Computed values

C1 Ga2 O1 (P3m1, #156), (112̄0) face, 8.3 Å film
functional: PW91
remark: doubtful
workfunction: 4.9 eV

Li1 O1 Rb1 (P6₃/mmc, #194), (112̄0) face, 3.4 Å film
functional: PBE+D3(BJ)
remark: doubtful: it includes the strain energy of another functional's geometry
specific surface energy: 0.4 J/m2

MgP2TiS6 (C2), sheet, 2 layers
functional: PBE+D3(BJ)
remark: not the ground state
cleavage energy Ecl: 0.4 J/m2

Cd2 S2 Se1 Zn1 (Cm, #8), (0 1 0) face, 8.0 Å film
functional: PET-MAD-S 1.6 (machine-learned potential)
specific surface energy: 0.4 J/m2